Formula & Symmetry & Theory & Calculated band gap [eV] \\
\hline
CaMg9Co2 & P6/mmm & r2SCAN+rVV10 & 0.0 \\